DFT results

At the rev-vdW-DF2//r2SCAN+rVV10 level, a full inhibitor layer of 1-hexene (bound by BuCHCH2 + H* → C6H13*) on amorphous SiO2 with 4.1 OH per nm² (1.45 nm² cell, 3.4 molecules per nm²) (remark: r2SCAN+rVV10 missed its lab check on layers' densities and losses; one patch of a glass that a learned potential made; the slab has a lower form; this layer may not form) shows an average reaction energy per molecule of -0.97 eV and a re-adsorption reaction energy of the least strongly bound molecule of -0.95 eV.

At the PBE0-D3(BJ)/SMD//B3LYP-D4 level, the aqueous cleavage of the Ge-O bond of Ge(GeH3)3-OH (a cluster model of germanium) by HCl (3 further explicit waters, etchant at 1 mol/L, its parts already together, direct path with no adduct) (remark: this method missed its lab check; the change with temperature is unreliable) shows a log10(k_Eyring/s⁻¹) per bond at 80 °C with 1 mol/L pre-associated etchant of 7.1.

According to r2SCAN meta-GGA, an O atom (bonded to 2 In and 1 Ga; 3.69 Å from the defect) at interstitial H (charge -1; as H on metal; nearest metals Ga at 1.6 Å, In at 2.5 Å, Zn at 3.3 Å, Zn at 3.3 Å and In at 3.3 Å) in amorphous In-Ga-Zn-O (In:Ga:Zn = 2:2:1) (remark: not checked against measurements; a learned potential made the glass; usually not the lowest form at this charge; without the cell's charged background, about 0.2 eV higher per unit of positive charge; with the core hole its sign may differ) has an O 1s binding energy shift in the initial-state approximation, relative to the O mean in the pristine film of -0.60 eV and an O 1s binding energy shift in the initial-state approximation, relative to the same atom without the defect of 0.02 eV.

According to r2SCAN+rVV10//rev-vdW-DF2, the reaction N2H4* → NH2NH* + H* on Mo(111) (remark: not checked against measurements) has a reaction energy at infinite separation of the adsorbed species of -1.28 eV.

At the B3LYP-D4/C-PCM level, the third intermediate in the aqueous cleavage of the Zr-N bond of Zr(OH)3-NHZr(OH)3 (a cluster model of the oxidised surface of a nitride of Zr) by H2O2 (keeping its O-O bond) (3 further explicit waters, etchant at 1 mol/L, a path on which the metal first binds the new group; at this point: with the bond whole and a new group other than water on the metal) shows a Zr-N bond distance (bond to the leaving group) of 2.386 Å.

At the r2SCAN+rVV10 level, one CH4 molecule in a-SiCN:H with 21 at.% H (modeled as Si46N32C26H28) (at one cell's lowest site, centred 2.16 Å from the nearest atom of the undisturbed glass, closest contact H to H 1.79 Å, at rest) (remark: the glass is a bond-switching model; for the intact gas, which may also react with the glass) shows a highest harmonic frequency of the guest (host atoms fixed) of 3190 1/cm, a guest harm. vib. freq. (2nd highest, glass fixed) of 3160 1/cm, a 3rd highest harmonic vibrational wavenumber of the guest in the rigid glass of 3160 1/cm, a 4th highest harmonic frequency of the guest (host atoms fixed) of 3030 1/cm, a 5th highest harmonic frequency of the guest (host atoms fixed) of 1560 1/cm and a 6th highest harmonic frequency of the guest (host atoms fixed) of 1540 1/cm.

At the LAK on r2SCAN geometries level, an O atom (neighbours Ga at 1.85 Å (which has 4 O), In at 2.08 Å (5 O), In at 2.10 Å (6 O); 2.51 Å from the defect) at interstitial H (charge -1; as H on metal; nearest metals In at 1.8 Å, In at 2.1 Å, Zn at 2.6 Å, Ga at 3.1 Å and In at 3.2 Å) in amorphous In-Ga-Zn oxide (In:Ga:Zn = 3:1:2) (remark: such values missed their lab check; a learned potential made the glass; usually not the lowest form at this charge) shows a C_Q (e²qQ/h) of ¹⁷O of 4.70 MHz and an asymmetry ηQ of the quadrupole coupling tensor of 0.26.

At the r2SCAN-D4//ωB97X-D3(BJ) level, the InO + I channel of gas-phase InOI dissociation (remark: not checked against measurements) shows a ΔE_diss(0 K) of 2.31 eV.